{"formula": "Ti adatom on a free-standing 1T-ZrS2 monolayer containing a single top-layer S vacancy", "case": "adsorbed from above", "xc": "r2SCAN+rVV10", "remark": "this method missed its lab check", "z coordinate relative to the sheet's mid-plane [Å]": 2.20}
{"formula": "In adatom on a free-standing 1T-TiS2 monolayer containing a single top-layer S vacancy", "case": "initial adsorption site, atom arriving from below", "xc": "r2SCAN+rVV10", "remark": "this method missed its lab check", "z coordinate relative to the sheet's mid-plane [Å]": -3.40}
{"formula": "isolated Y atom on free-standing monolayer octahedral (1T) PtSe2 with one Pt site vacant", "case": "activated state for permeation through the membrane", "xc": "r2SCAN+rVV10", "z coordinate relative to the sheet's mid-plane [Å]": -0.53, "Bader charge of Y [e]": 1.85, "Hirshfeld spin moment of Y [μB]": 0.04, "total spin moment M_tot [μB]": 1, "closest Y–Pt distance [Å]": 2.65, "closest Y–Se distance [Å]": 2.76}
{"formula": "one rhodium atom on free-standing monolayer 1H-MoTe2 with oxygen in place of one tellurium of the upper face", "case": "at the minimum-energy position", "xc": "r2SCAN+rVV10", "z coordinate relative to the sheet's mid-plane [Å]": -0.08, "Bader charge of Rh [e]": -0.22, "Hirshfeld spin moment of Rh [μB]": 0.04, "total spin moment M_tot [μB]": 1, "closest Rh–O distance [Å]": 2.27, "closest Rh–Mo distance [Å]": 2.44}
{"formula": "one Au atom on free-standing monolayer 1H-WSe2 with one Se vacancy in the upper face", "case": "at the transition state for passing through", "xc": "r2SCAN+rVV10", "z coordinate relative to the sheet's mid-plane [Å]": -1.66, "Bader charge of Au [e]": -0.33, "Hirshfeld spin moment of Au [μB]": 0.07, "total spin moment M_tot [μB]": 1, "closest Au–Se distance [Å]": 2.32, "closest Au–W distance [Å]": 2.53}
{"formula": "Li adatom on a free-standing InSe monolayer containing a single top-layer Se vacancy", "case": "activated state for permeation through the membrane", "xc": "r2SCAN+rVV10", "z coordinate relative to the sheet's mid-plane [Å]": 1.47, "Bader charge of Li [e]": 0.87, "Hirshfeld spin moment of Li [μB]": 0.01, "total spin moment M_tot [μB]": 1, "closest Li–Se distance [Å]": 2.50, "closest Li–In distance [Å]": 2.61}
{"formula": "Cr adatom on a free-standing 1T-SnS2 monolayer containing a single top-layer S vacancy", "case": "activated state for permeation through the membrane", "xc": "r2SCAN+rVV10", "z coordinate relative to the sheet's mid-plane [Å]": 0.63, "Bader charge of Cr [e]": 1.03, "Hirshfeld spin moment of Cr [μB]": 2.42, "total spin moment M_tot [μB]": 2, "closest Cr–S distance [Å]": 2.24, "closest Cr–Sn distance [Å]": 2.55}
{"formula": "Sc adatom on a free-standing 1H-NbS2 monolayer containing a single top-layer S vacancy", "case": "initial adsorption site, atom arriving from below", "xc": "rev-vdW-DF2", "remark": "the same calculation in r2SCAN+rVV10 missed its lab check", "z coordinate relative to the sheet's mid-plane [Å]": -2.65}